First-principles data

## Zr2IrP in P21/m, (010) surface, 7.6 Å film
PBEsol results
work function: 3.9 eV

## Au3Ag2Zn2 in C2/m, (001) surface, 6.3 Å film
PBEsol results
remark: doubtful
density of states within about 0.2 eV of the Fermi level: 0.375 states/eV per atom